DFT results

[HSE06] ordered Mg0.5Cd0.25Zn0.25Se0.5S0.5 (C2): calculated band gap = 2.99 eV
[r2SCAN+SOC] NaZnSeH (R-3m), +0.75% biaxial strain in the (11-20) plane: calculated band gap = 2.70 eV
[r2SCAN] manganese mercury selenide MnHgSe2 (R-3m): calculated band gap = 0.00 eV
[r2SCAN] FeCoPt2Ni4 (C222): calculated band gap = 0.00 eV
[PBEsol] Ti2N2O (Cmc21): calculated band gap = 2.12 eV
[revTPSS] ordered Ga1.5Al1.5NAs2 (P3m1): calculated band gap = 0.00 eV
[evGW0@r2SCAN] gold phosphide AuP2 (P21/c): calculated band gap = 0.26 eV
[PBEsol] cadmium zinc sulfide CdZn6S7 (R3m), +5.4% shear strain between [11-20] and [0001]: calculated band gap = 1.54 eV